DFT-PBEsol predicts that V4IrNi3 (R-3m) (at 1.5 GPa) has an average volume per atom of 12 Å3/atom.
RPA@r²SCAN gives SrPbMgH6 (P3m1) an enthalpy of formation of -0.1 eV/atom.
BEEF-vdW gives Ni3Li (I4/mmm) an average DOS within approximately ±0.2 eV of the Fermi level of 0.876 states/eV per atom, a spin polarisation near the Fermi level of -59.65 % and a largest on-site spin moment of 0.519 Bohr magnetons.
PBE0 gives PbGeAs2 (I-42d) (at 1 GPa) (remark: doubtful: the run may have ended in a false, metastable or unconverged electronic or spin state) a calculated smallest valence-to-conduction band gap at the same k-point of 0.273 eV.